Simulation summary

DFT-PBEsol predicts that cubic NbN (niobium nitride) (space group Fm-3m) (sheared along [1-10] on the (110) plane with hydrostatic pressure held at 4 GPa, remaining stresses relaxed, stress and strain referenced to the hydrostatically compressed crystal) (remark: in r2SCAN the structure is unstable, or nearly so, even before it's strained) has a Cauchy shear stress τ under 1.4% shear deformation of 4.40 GPa, a Cauchy shear stress τ under 3.5% shear deformation of 10.3 GPa, a Cauchy shear stress τ under 7% shear deformation of 19.0 GPa, a Cauchy shear stress τ under 10.5% shear deformation of 25.4 GPa, a Cauchy shear stress τ under 14% shear deformation of 28.7 GPa and a Cauchy shear stress τ under 17.5% shear deformation of 29.9 GPa. PW6B95-D3(BJ)//ωB97X-D3(BJ) predicts that the reactant complex of the gas-phase ligand exchange Pt(acac)2 + AlI3 → Pt(acac)I + Al(acac)I2 (singlet; acac: acetylacetonate) (remark: not checked against measurements) has a ΔH(298 K) relative to separated reactants of -114.1 kJ/mol. DFT-HSE06 predicts that a N dopant on an O site adjacent to a N dopant on an O site in rutile SnO2 (charge -1, spin 1/2, about Cs symmetry, nucleus: N with 3 Sn at 2.10 to 2.11 Å, part of the defect and with the most spin) has a PAW-sphere p spin population of the atom of 0.578 electrons. r2SCAN ΔSCF on r2SCAN+rVV10 geometries gives an O atom (bonded to C; accepting an H bond from O) of intact adsorbed hexafluoroacetylacetone (enol) on clean MgO(100) surface (at a coverage of 0.71/nm²) (remark: not checked against measurements; at best metastable, as a reacted form is lower; a bond of the surface opens) a ΔEB(O 1s) vs. O bonded to C in gas-phase Hhfac of -3.21 eV, an initial-state part of the O 1s shift (relative to O bonded to C in gaseous Hhfac) of -2.35 eV and a screening contribution to the O 1s CLS vs. O bonded to C in gas-phase hfacH of -0.86 eV. optB86b-vdW on r2SCAN geometries gives vacancy-mediated Ca diffusion in hexagonal Ti2AlC (titanium aluminum carbide) (space group P6_3/mmc) (substituting for Al, as a complex with a vacant Al site) (remark: the same calculation in r2SCAN missed its lab check; a structure wasn't relaxed in its final electronic state) a Q at fixed vacancy concentration of 0.79 eV. PBEsol ΔSCF on r2SCAN+rVV10 geometries predicts that a surface Si atom (bonded to 3 N, and to O of the adsorbate; 0.3 Å below the adsorbate-free surface's top heavy atom) beside intact adsorbed dicobalt hexacarbonyl tert-butylacetylene on bare β-Si3N4(0001) (coverage 0.67 per nm²) (remark: its lab check passed, but had no case like this; the surface is metastable, as it has a lower form; partly dissociated, with a bond stretched by over 18%; at best metastable, as a reacted form is lower; a bond of the surface opens) has a BE(Si 2p3/2) relative to E_vac of the surface prior to adsorption (single-line experimental calibration) of 107.41 eV and a silicon 2p3/2 core-electron binding energy shift (ΔCEBE) from the same level in the substrate of 0.69 eV. HSE06-D3(BJ) on r2SCAN+rVV10 geometries gives a bilayer of GaSe-type GaInS2 (S-In-Ga-S from the bottom) on PtSe2 sliding from AbC AbbA to AbC BccB stacking (stacking listed bottom to top, anions in uppercase, layers strained to a common in-plane lattice constant) (remark: not checked against measurements) a shift in the vacuum electrostatic potential step, Δ(V_above − V_below) of -69.8 mV and a switchable 2D polarisation (half the magnitude of the change in vertical dipole per unit area) of 0.309 pC/m. HSE06 ΔSCF on r2SCAN+rVV10 geometries predicts that a Ta atom (bonded to 5 Cl, and to F of the surface) of intact adsorbed TaCl5 on fluorinated (-111) face of monoclinic-phase HfO2 carrying 18.3 fluorine atoms per square nanometer (at a coverage of 0.76/nm²) (remark: its lab check passed, but had no case like this; the surface is metastable, as it has a lower form; partly dissociated, with a bond stretched by over 18%; its calibration, in a metal, may not carry over; a bond of the surface opens; less sure for a transition metal in a compound) has a BE(Ta 4f7/2) relative to E_vac of the surface prior to adsorption (single-line experimental calibration) of 34.42 eV. PBEsol ΔSCF on HSE06 geometries gives an added F atom (bonded to 1 Si at 1.60 Å; 0.4 Å into the amorphous SiO2 from the Si0.75Ge0.25/SiO2 interface at the channel's upper face) at a Si dangling bond (backed by one Ge, one O and one Si) with added F (charge 0; 0.2 Å into the Si0.75Ge0.25 from the Si0.75Ge0.25/SiO2 interface at the channel's upper face) in a stack of HfO2/SiO2 bilayer on (001)-oriented Si0.75Ge0.25 epitaxially strained to the Si lattice (remark: atoms' shifts narrowly missed their lab check; one small model of the interface; the alloy is an ordered stand-in) a F 1s core-level energy below the Si0.75Ge0.25 valence band maximum, with one-point calibration to experiment of 685.77 eV. ωB97M-V/SMD//B3LYP-D4 with no outer waters predicts that the reaction [Sc(H2PO4)(H2O)5]²⁺ + H2PO4⁻ ⇌ [Sc(H2PO4)2(H2O)4]⁺ + H2O in aqueous solution (ligand, in any protonation state: phosphate) (remark: this method missed its lab check; the method's mean absolute error on like measurements is 9.3 log units) has a log stability constant (log₁₀ K) at 25 °C of 9.7 and a standard free energy of reaction (ΔG°_r, 25 °C) of -55.2 kJ/mol. DFT-PBEsol gives the band of the Ga-O stretch of O bonded to two Ga and In (one mode per cell) at the reacting site before the step O-GaMe2* + H2O → O-GaMe(OH)* + CH4 (earlier: GaMe3 binds at O-H and loses Me as CH4) on amorphous InGaZnO4 with 6.9 OH per nm² (1.2 nm² cell) (remark: not checked against measurements; one small patch, and a learned potential made the glass; noisy force constants; rough, from few k-points) an IR band intensity per simulation cell (sum over both field directions parallel to the surface) of 340 km/mol. DFT-r2SCAN gives an O atom (bonded to 2 Ga and 1 Zn at 1.85 to 2.01 Å) in amorphous oxide with a metal composition of In:Ga:Zn = 2:3:1 (quenched, defect-free, sample ID 5) (remark: such values missed their lab check; a learned potential made the glass) a ¹⁷O quadrupolar coupling constant C_Q of 6.07 MHz and a quadrupole asymmetry parameter η of 0.79. RPBE on rescaled rev-vdW-DF2 geometries gives Nb in place of one Mo atom 2.3 Å below the stepped Mo(321) surface (remark: the same calculation in rev-vdW-DF2 missed its lab check on pure metals) a substitutional energy of Nb at the Mo site (μ_Nb and μ_Mo from the pure solids) of -0.37 eV and a segregation energy E_seg with respect to the same type of site at a depth of 4.0 Å (negative if this site is favoured) of -0.01 eV. RPBE on r2SCAN geometries gives vacancy-mediated Cd diffusion in cubic IrAl intermetallic (space group Pm-3m) (substituting for Ir, as a complex with a vacant Ir site) (remark: not checked against measurements) an Eb(solute–vacancy), with Eb > 0 for attraction of 0.10 eV. DFT-r2SCAN predicts that a Ga atom (bonded to 4 O; 3.92 Å from the defect) at interstitial H (charge -1; as a hydroxyl; nearest metals Ga at 2.4 Å, In at 2.7 Å, Ga at 3.0 Å, Ga at 3.3 Å and Ga at 3.4 Å) in amorphous oxide with a metal composition of In:Ga:Zn = 1:4:1 (remark: not checked against measurements; a learned potential made the glass; metals trap two of the electrons, and in HSE06 such forms are almost never as stable as charge +1; includes a lasting rearrangement of the glass; without the cell's charged background, about 0.2 eV higher per unit of positive charge; with the core hole its sign may differ) has a Ga 1s binding energy shift in the initial-state approximation, relative to the Ga mean in the pristine film of -0.24 eV and a Ga 1s binding energy shift without final-state effects, relative to the same atom in the absence of the defect of 0.07 eV. ωB97X-D3(BJ) predicts that the gas-phase ligand exchange Hf(N(CH3)2)4 + AlCl3 → Hf(N(CH3)2)3Cl + Al(N(CH3)2)Cl2 has a Hf-Cl bond length in the first product (bond formed by the reaction) of 2.41 Å, a Hf-Cl Mayer BO (bond formed, product 1) of 1.01, a q_Hirshfeld(Hf) in product 1 of 0.65 e, a distance between the newly bonded Al and N atoms in the second product of 1.75 Å, a Mayer bond order of the new Al-N bond in the second product of 1.25 and a net charge on Al in the second product from Hirshfeld population analysis of 0.55 e. DFT-HSE06 gives a vacant O site adjacent to a Li dopant on a Ga site in monoclinic Ga2O3 (Ga site with 4 O neighbours at a mean 1.84 Å and O site with 3 Ga neighbours at a mean 1.91 Å, magnetic moment 1 μ_B at q = +1 and 0 μ_B at q = 0) a ΔQ (+1/0) of 2.49 amu^½ Å and a maximum atomic displacement between charge states +1 and 0 of 0.22 Å. r2SCAN on HSE06 geometries gives interstitial H adjacent to a Mg dopant on a Ti site in anatase TiO2 (space group I4_1/amd) (charge 0, spin 1/2, about Cs symmetry, nucleus: Ti with 6 O at 1.84 to 2.06 Å, 2.06 Å from the atom with the most spin, the lower in isotropic coupling's size of 2 such) (remark: this charge is never the stable one) a ⁴⁷Ti quadrupolar coupling constant of 16.1 MHz and a Voronoi atomic spin population ρ of -0.025 electrons. DFT-HSE06 predicts that Al on Y's site next to Ca on Y's site in cubic Y2O3 (space group Ia-3) (charge 0, spin 1/2, on the Y site with 6 O at a mean 2.28 Å and the Y site with 6 O at a mean 2.28 Å, about C1 symmetry, nucleus: Al with 4 O at 1.83 to 1.88 Å, part of the defect, 2.86 Å from the atom with the most spin) (remark: a lower, rearranged state exists) has an aluminum-27 nuclear quadrupole coupling eQV_zz/h of -4.20 MHz, a η of 0.63, a Voronoi atomic spin population ρ of -0.006 electrons, a s-orbital spin population in the atom's PAW sphere of -0.001 electrons, a PAW-sphere p spin population of the atom of -0.002 electrons and a d-projected spin magnetization within the atom's PAW sphere of -0.001 electrons. DFT-r2SCAN gives a Zn atom (bonded to 4 O; 3.67 Å from the defect) at an O vacancy holding one H (charge -1; as H on metal; the missing O was bonded to 3 In; nearest metals In at 2.0 Å, In at 2.1 Å, In at 2.3 Å, In at 3.1 Å and In at 3.3 Å) in amorphous oxide with a metal composition of In:Ga:Zn = 4:1:1 (remark: not checked against measurements; a learned potential made the glass; metals trap two of the electrons, and in HSE06 such forms are almost never as stable as charge +1; includes a lasting rearrangement of the glass; without the cell's charged background, about 0.2 eV higher per unit of positive charge; with the core hole its sign may differ) a Zn 1s binding energy shift in the initial-state approximation, relative to the Zn mean in the pristine film of -0.07 eV and a Zn 1s binding energy shift without final-state effects, relative to the same atom in the absence of the defect of -0.20 eV. DFT-HSE06 predicts that interstitial Ni in rhombohedral Bi2Te3 has a nearest-neighbor Ni-Te distance (charge state +2) of 2.55 Å and a nearest-neighbor Ni-Te distance (charge state +1) of 2.55 Å. TASK gives As on Ga's site with added H near the interface of Al2O3 on cation-terminated In0.5Ga0.5As(001) (In0.5Ga0.5As side, 0.6 Å from interface 1, i.e. the upper (001) face of In0.5Ga0.5As with cation termination meeting Al2O3) (remark: one site in one model; one charge is only metastable; the passivant doesn't stay bonded at the defect; the same calculation in HSE06 missed its lab check) a 0/-1 CTL relative to the In0.5Ga0.5As VBM of 0.94 eV. DFT-HSE06 gives Mg on Ga's site with added H near the interface of Si3N4 on the polar faces of GaN (5.9 Å into the GaN from interface 1, the Ga face, (0001), of GaN against Si3N4) (remark: one site in one model; shallow levels aren't counted) a lowest-energy charge state over the entire GaN bandgap of 0.00 e. optB88-vdW//rev-vdW-DF2 gives Si2H6* dissociating to SiH3SiH2* + H* on Co/Si-terminated CoSi(100) at 1.3 iPr-amd/nm² (1.56 nm² cell, iPr-amd: N,N'-diisopropylacetamidinate) (remark: the same calculation in rev-vdW-DF2 missed its lab check on clean surfaces' barriers; it may split as it lands) a forward barrier Ea,fwd, referenced to the adsorbed reactant of 0.56 eV. r2SCAN+rVV10 on rescaled rev-vdW-DF2 geometries gives O penetration into C49-TiSi2 through its Si-terminated (021) surface (axes a < c < b, the most weakly bound atom of an adsorbed layer of 9.8 O atoms/nm² (8 per cell), with the others left on the surface, from its most stable site up to 2.37 Å deep to that 2.37 to 4.73 Å deep) (remark: not checked against measurements; the real surface would probably be partly covered by its own adatoms; the layer reconstructs the surface, and other reconstructions may be lower; a whole plane shifted sideways, so it may depend on the slab's size; metastable, as a structure with another adatom moved lies over 1 eV lower) an overall energy barrier without zero-point correction of 1.83 eV. r2SCAN+rVV10//rev-vdW-DF2 predicts that the elementary step Rh(acac)3* → Rh(CH3C(O)CHC(CH2)O)(acac)2* + H* on Rh(111) with 11.4 Al nm⁻² preadsorbed (1.57 nm² cell, acac: acetylacetonate) (remark: the same calculation in rev-vdW-DF2 missed its lab check on clean surfaces' barriers; the surface itself rearranges; the layer has a lower arrangement that the search missed; the search may have missed a lower arrangement of the layer; the slab's lower magnetic state isn't used) has a forward barrier Ea,fwd, referenced to the adsorbed reactant of 0.88 eV. CCSD(T)//ωB97X-D3(BJ) predicts that the gas-phase dissociative electron attachment e⁻ + ScEt2(OH) → ScEt2⁻ + OH (remark: not checked against measurements; spin-contaminated) has a 0 K thermochemical threshold energy of 4.91 eV. PBEsol on HSE06 geometries gives Rh on Zn's site in wurtzite ZnO (space group P63mc) (charge +2, spin 1/2, about Cs symmetry, nucleus: Zn with 4 O at 1.94 to 2.06 Å, 3.42 Å from the atom with the most spin, mean of 2 alike) (remark: the isotropic part lacks core polarization) an isotropic hyperfine coupling constant of ⁶⁷Zn of 5.78 MHz and a b(⁶⁷Zn) (hyperfine convention A∥ = a + 2b) of 1.07 MHz. HSE06 ΔSCF on r2SCAN+rVV10 geometries predicts that a C atom (in C2H5Zn; bonded to 3 H and C) of the adsorbed product of the step ZnEt2 → ZnEt* + Et* on clean InAs(110) surface (at a coverage of 0.64/nm²) (remark: its lab check passed, but had no case like this; the product may have lower forms) has a BE(C 1s) relative to E_vac of the surface prior to adsorption (single-line experimental calibration) of 289.56 eV. DFT-r2SCAN gives an O atom (bonded to 4 In; 3.64 Å from the defect) at interstitial H (charge -1; as a hydroxyl; nearest metals In at 2.6 Å, In at 2.6 Å, Ga at 2.8 Å, Ga at 2.9 Å and In at 2.9 Å) in amorphous In-Ga oxide (In:Ga = 2:1) (remark: not checked against measurements; a learned potential made the glass; it may ionize in a larger cell; metals trap two of the electrons, and in HSE06 such forms are almost never as stable as charge +1; includes a lasting rearrangement of the glass; without the cell's charged background, about 0.2 eV higher per unit of positive charge; with the core hole its sign may differ) an O 1s binding energy shift in the initial-state approximation, relative to the O mean in the pristine film of -0.23 eV and an O 1s binding energy shift without final-state effects, relative to the same atom in the absence of the defect of -0.03 eV. LAK on r2SCAN geometries predicts that anatase TiO2 (I41/amd) with a 3.12% Cl fraction on the O sublattice (1.8×10²¹ cm⁻³) (q = 0 dopants in a periodic supercell, undoped-host r2SCAN lattice parameters, site symmetry Cs, scalar-relativistic) (remark: the same calculation in HSE06 missed its lab check) has a free-carrier optical mass for light polarised along c (rigid-band host, equal electron concentration) of 13.5 m_e and a conductivity effective mass perpendicular to c (pristine host, rigid-band model, same electron density) of 0.782 m_e. DFT-r2SCAN predicts that oxygen-vacancy–nitrogen complex near the interface of an amorphous ZrO2 film on amorphous Al2O3 (0.1 Å from interface 1 on the amorphous Al2O3 side) (remark: one site in one model; includes a wider rearrangement of the stack; a lower structure may be missing; not checked against measurements) has an Eb(N) at constant q = +2 (vs. free N atom, Eb > 0 means bound) of 1.99 eV and an energy required to remove the N atom to a free atom, with the Fermi level at midgap of amorphous ZrO2 of 4.19 eV.